Calculated properties

Formula	Space group	Case	lab value	Functional	Remark	Result
Ta2NbTiN4	Pmm2	-	-	r2SCAN	-	density of states within about 0.2 eV of the Fermi level 0.453 states/eV per atom
ZrIn3	I4/mmm	-	-	HSEsol	-	density of states within about 0.2 eV of the Fermi level 0.295 states/eV per atom; mean Fermi velocity 7.641 10⁵ m/s
Au2C	P6_3/mmc	at the lattice parameters of Au2B	-	PBEsol	-	density of states within about 0.2 eV of the Fermi level 0.405 states/eV per atom
SrSnSb2O8	C2/m	-	-	PBEsol	-	energy of formation -1.6 eV/atom
Cs2PbBr3I	I4mm	-	-	r2SCAN+rVV10	doubtful: it includes the strain energy of another functional's geometry	energy of formation -1.7 eV/atom
3R-WS2	R3m	+1.2% shear strain between [11-20] and [1-100]	unstrained WS2 (3R, R3m): optical gap 2.07 eV	HSE06+D3	-	calculated band gap 1.7 eV
As2S2Te	R3m	-	-	HSE06	-	calculated band gap 1.2 eV
half-Heusler HfCoBi	F-43m	-	-	PET-OMAD-S (machine-learned potential)	-	volume 19 Å³/atom